DFT results

Mo4AlSn (I422) by DFT (PBEsol) → N(E) within ~0.2 eV of E_F 0.914 states/eV per atom, G_VRH 39.96 GPa, Hill-averaged Young's modulus 111.4 GPa, elastic modulus C11 216.2 GPa, elastic modulus C12 200.3 GPa, elastic modulus C13 111.1 GPa
Co5Al4Ge (P4/mmm) by HISS → N(E) within ~0.2 eV of E_F 0.286 states/eV per atom, max. atomic spin moment m_s 1.143 μB